Calculated properties

r2SCAN meta-GGA predicts that Y2Sc4Ni3C3 (C2/c, No. 15) has a V/N of 15.8 Å³ per atom. r²SCAN shifted to the HSE06 gap gives Ca3Ge4 (P63/m, No. 176) a computed absorption onset relative to the band gap of 0.16 eV, an absorption threshold for vertical transitions at α = 10 μm⁻¹ of 1.08 eV, an α_direct at λ = 589 nm of 51 per μm and an ideal solar conversion efficiency of a 0.5 micron thick PV cell without phonon-assisted absorption of 20.9 %. r2SCAN meta-GGA predicts that Zr3S (I-4, No. 82) has an ε1 at 633 nm of -0.82 and a dielectric loss factor ε″ at 633 nm wavelength of 25. r2SCAN meta-GGA predicts that Ir-193 Mossbauer data on V2CoNiIr2Al2 (P-4m2, No. 115) has a ⟨δ⟩ relative to Ir metal of 1.28 mm/s. r²SCAN+rVV10 gives Ba2NBr (R-3m, No. 166) an ab-plane hole mass of 1.7 m_0 and a hole effective mass along the c axis of 2.6 m_0. r2SCAN meta-GGA predicts that Ca5Zn4Al (P4/mmm) has a V/N of 24.6 Å³ per atom. r2SCAN meta-GGA predicts that K2Nd2IrO7 (R-3c) has a bulk modulus divided by modulus of rigidity of 2.05, a longitudinal acoustic velocity of 4.75 km s⁻¹, a transverse speed of sound of 2.58 km s⁻¹, an average speed of sound of 2.88 km s⁻¹, a θ_Debye of 350 K and a theoretical minimum κL of 0.92 W/m·K. r2SCAN meta-GGA predicts that MgMnMo2N4 (P2/c, No. 13) has an effective electron mass in the b direction of 1.2 m_0, a conduction-band effective mass 9° off the bc-plane normal of 2.7 m_0 and an electron effective mass at 9° from the c axis of 3.8 m_0. r²SCAN+rVV10 gives C6H4CdN2O4S3 (P212121, No. 19) an electron density-of-states effective mass of 12 m_0, a Nc at room temperature of 1e+21 cm^-3, an energy separation to the next conduction band of 0.00 eV, an effective hole mass of 5.4 m_0, a m*_DOS,h of 5.0 m_0 and a valence-band effective DOS at room temperature of 2.8e+20 cm^-3. r²SCAN+U gives CaCuP2O7 (P21/c, No. 14) a magnetization M of 0.00 μB per atom. r²SCAN+U predicts that Cr6O11 (P-1) has a Cr-3d N(EF) per eV per Cr atom of 0.37 and an O-2p N(EF) per eV per O atom of 0.21. r2SCAN meta-GGA predicts that Ca3YHf2As6 (C2/m) has an electric field gradient (EFG) Vzz at yttrium nuclei of -0.79 ×10²¹ V/m², an EFG asymmetry parameter η at the Y site of 0.02, an electric field gradient (EFG) Vzz at hafnium nuclei of -2.94 ×10²¹ V/m², an EFG asymmetry parameter η at the Hf site of 0.02, an absolute value of the nuclear quadrupole coupling constant of hafnium of 240 MHz and a position of the highest-frequency peak in the hafnium NQR spectrum of 51.4 MHz.